DFT results

compound; space group; system; theory; result
Sc₂PtAs; Cmcm; (0 1 0) surface plane; the study of adsorption in HSE06+D4 (starting from r2SCAN's structures); adsorption energy of O by HSE06+D4 0.02 eV
YHfPd₆; R3̄m; (0001) surface plane; the study of adsorption in HSE06+D4 (starting from r2SCAN's structures); adsorption energy of O by HSE06+D4 0.57 eV
NiPd₂Ag₂Al₂; I4/mmm; (0 0 1) surface plane; the study of adsorption in HSE06+D4 (starting from r2SCAN's structures); adsorption energy of O by HSE06+D4 2.46 eV
CdIn₂SiN₄; Pmn2₁; (1 1 0) surface plane; the study of adsorption in HSE06+D4 (starting from r2SCAN's structures); "adsorption energy of O by HSE06+D4 2.32 eV; adsorption energy of S by HSE06+D4 -0.72 eV; adsorption energy of O less that of S by HSE06+D4 3.04 eV"